DFT results

amorphous Al2O3 with 7.2 OH per nm², reaction SnCl4 → SnCl3* + Cl*, 1.11 nm² cell by optB88-vdW//r²SCAN+rVV10 (remark: r2SCAN+rVV10 missed its lab check on barriers; one patch of a glass that a learned potential made; other bonds change too; the slab has a lower form) -> activation barrier (from the adsorbed state) 0.52 eV, transition-state energy (relative to the separated reactants) -0.98 eV
diffusion of the Ge interstitial or interstitialcy along the Σ5 (210)[001] symmetric tilt grain boundary in diamond-cubic Si, charge state 0 by HSE06 (remark: not checked against measurements) -> migration barrier (along [001]) 0.83 eV, migration barrier (along [1-20]) 1.06 eV, migration barrier in the easiest direction minus the bulk's 0.15 eV, migration barrier in the easiest direction minus the bulk's, plus the segregation energy -1.31 eV
underdense amorphous InGaZnO4 of density 5.24 g/cm³, O atom (bonded to 1 Ga and 2 Zn; 3.98 Å from the defect) at an O vacancy (charge 0; the missing O was bonded to 2 In and 2 Zn; nearest metals In at 2.1 Å, In at 2.1 Å, Zn at 2.5 Å, Zn at 2.6 Å and Ga at 3.7 Å) by r²SCAN (remark: such values missed their lab check; a learned potential made the glass; includes a lasting rearrangement of the glass) -> quadrupole coupling C_Q of ¹⁷O 4.43 MHz, field-gradient asymmetry η 0.59
TiCu2P [I41/amd], r2SCAN structure by LAK -> product ρλ of resistivity and mean free path (constant mean free path, along a) 15.1 ×10⁻¹⁶ Ω m², product ρλ of resistivity and mean free path (constant mean free path, along c) 23.6 ×10⁻¹⁶ Ω m², product ρλ of resistivity and mean free path (constant mean free path, from the conductivity's mean over directions) 17.1 ×10⁻¹⁶ Ω m²
aluminum in place of an zirconium atom in amorphous Ru50Zr50, average over sites by r²SCAN (remark: not checked against measurements; a learned potential made the glass; only 1 site gave a value) -> substitution energy (against bulk Al and bulk Zr) 0.36 eV
Al/Sc-terminated Al3Sc(111) with adsorbed CH2 by rev-vdW-DF2 -> shortest bond from adsorbate C to surface Al 2.10 Å, shortest bond from adsorbate C to surface Sc 2.23 Å, shortest bond from adsorbate H to surface Sc 2.14 Å, longest C-H bond length within the adsorbate 1.12 Å
polar orthorhombic HfO2 (S.G. 29, Pca21), 6.25% O site vacancies, uncompensated, unclamped Hf32O60 supercell, homogeneous polarization inversion that interconverts the polar and nonpolar layers by r²SCAN (remark: the same calculation in r2SCAN+rVV10 missed its lab check; real films switch at far lower fields) -> intrinsic coercive field from the path's steepest slope (forward) 18.1 MV/cm, intrinsic coercive field from the path's steepest slope (backward) 11.8 MV/cm
ethylene glycol adsorbed on bare Cu(111), non-dissociative adsorption, θ = 1.14 nm⁻² by rev-vdW-DF2 -> shortest bond from adsorbate O to surface Cu 2.19 Å